Task: estimate the HSE06 result for C interstitial near the amorphous HfO2/amorphous InGaZn4O7 interface (4.5 Å into the amorphous InGaZn4O7 from interface 2, bonded to 3 O at charge +4, bonded to 1 Ga + 2 O at charge +2) (remark: one site in one model; a metastable level; the glass itself may hold the carrier; includes a wider rearrangement of the stack; the defect moves or rebonds away from this site; not converged with the cell's size; this method missed its lab check).
Answer: thermodynamic transition level ε(+3/+2) relative to the valence band maximum of amorphous InGaZn4O7 1.94 eV, thermodynamic transition level (+3/+2), energy below the conduction band minimum of amorphous InGaZn4O7 0.53 eV, thermodynamic transition level ε(+3/+2) relative to the valence band maximum of amorphous HfO2 1.97 eV and thermodynamic transition level (+3/+2), energy below the conduction band minimum of amorphous HfO2 3.58 eV